Simulation summary

* TiVCN (R3m): LDA mean density of states in a window of roughly ±0.2 eV centred on EF 0.396 states/eV per atom, ⟨vF⟩ 4.550 10⁵ m/s